Calculated properties

gaseous Ru(CO)3(PF3), name: tricarbonyl(trifluorophosphine)ruthenium by ωB97X-D3(BJ) -> largest carbon–ruthenium–phosphorus bond angle 130 °